Simulation summary

Compound & Space group & Case & Method & Calculated band gap [eV] \\
\hline
Ag$_2$Ga$_3$Al$_3$ & R32 & - & DFT-HSE06 & 0.00 \\
SrSb2SnO6 & R3 & +1.5% uniaxial strain along [0001] & rMGGAC & 3.63 \\
CaAg$_2$Ga$_3$ & P6/mmm & - & TM & 0.00 \\
Mg$_3$HgZn$_4$Te$_8$ & P3m1 & - & PBE0-1/3 & 2.64 \\